Simulation summary

When Ru₃Co₃Ni (I4mm) (under biaxial strain of -4.5% in the (001) plane) is calculated with DFT (PBEsol), the atomic volume is 11.2 A^3/atom.
When H4NiO2F2 (C2/m) is calculated with r²SCAN+rVV10, the net magnetic moment μ is 0.22 μ_B/atom.
When CoC6N6H3 (P-31m) is calculated with revTPSS (remark: doubtful: it includes the strain energy of another functional's geometry), the formation energy from the elements is 0.32 eV per atom.
When Sc₂Co₃Si (P6₃/mmc) is calculated with DFT (PBEsol), the formation energy from the elements is -0.67 eV per atom.
We ran r²SCAN+SOC on Fe₂Au₆Li (C2/m) and found that its net magnetic moment μ is 0.74 μ_B/atom.
When Nb₂AlC MAX phase (+2.4% shear, axes [11̄00] and [112̄0]) is calculated with DFT-LDA, the theoretical band gap Eg is 0.00 eV. In experiments on unstrained Nb2AlC (MAX phase, P63/mmc), the band gap is 0 eV (a metal, no gap).
We ran DFT (PBEsol) on MnFe₃PtNi₃ (Imm2) (under biaxial strain of +1% in the (001) plane) and found that its theoretical band gap Eg is 0.00 eV.
When SrAgTeBr (P4/nmm) is calculated with PBEsol+D3(BJ) (remark: without LO-TO splitting), the maximum zone-center phonon frequency (no LO-TO splitting) is 181 cm⁻¹.